Formula	Symmetry	Case	Theory	Remark	Surface energy [J/m2]
AgZn2InPo4	I-42m, tetragonal	(101) slab	r²SCAN	-	0.29
AlB15As8P8	C2, monoclinic	(001) slab	r²SCAN	-	1.58
SnTe3	P4/mmm	(113) surface	r2SCAN+rVV10	-	0.36
Hf2TiSe4	C2/m	(20-1) surface	r2SCAN+rVV10	-	0.58
Ga2SnS	I-42d, tetragonal	(100) slab	r²SCAN	-	0.60
MgRu2O6	P42/mnm, tetragonal	(101) slab	r²SCAN	-	1.34
ThWGe2	Pnma, orthorhombic	(112) slab	r2SCAN+rVV10	perhaps lowered by a distortion	1.38
La3Ni4Ga7	C2/m	(10-1) surface, no spin	r2SCAN+rVV10	-	1.17
Y3IrO	Cmcm, orthorhombic	(010) slab	r2SCAN+rVV10	-	1.09
CaMg8Hg3Se12	P1, triclinic	(1-14) slab	r²SCAN	-	0.44
Sr2Bi2S5	Pnma, orthorhombic	(100) slab	r2SCAN+rVV10	-	0.51
NaIn3As2Se2	P-4m2	(001) surface	r2SCAN+rVV10	may be polar	0.88
SrH(OH)	P21/m, monoclinic	(10-1) slab	r²SCAN	-	0.27
Ba8Sr7Bi8PdIn8O48	P1, triclinic	(010) slab	r²SCAN	may be polar	1.04
ordered Mg0.25Zn0.75Se	I-42m, tetragonal	(110) slab	r²SCAN	-	0.45
Sm3GaC	Pnma, orthorhombic	(101) slab	r²SCAN	-	1.08
Tm3CdN	Pm-3m, cubic	(210) slab	r²SCAN	-	1.55
Y8CrNi8Bi7	F-43m, cubic	(100) slab	r²SCAN	-	1.13
As2TeSe2	C2/m, monoclinic	(201) slab	r²SCAN	-	0.08
Tl2SnSeS2	C2/m	(20-1) surface	r²SCAN	-	0.17
LaMg3	Fm-3m, cubic	(100) slab	r2SCAN+rVV10	-	1.01
Sr3Au4Al4	I-43m, cubic	(111) slab	GGA-PBEsol	-	0.93
Sr6ZrO8	Fm-3m, cubic	(311) slab	r²SCAN	may be polar	1.19
Pd7InGe2	I4/mmm, tetragonal	(100) slab	r²SCAN	-	1.35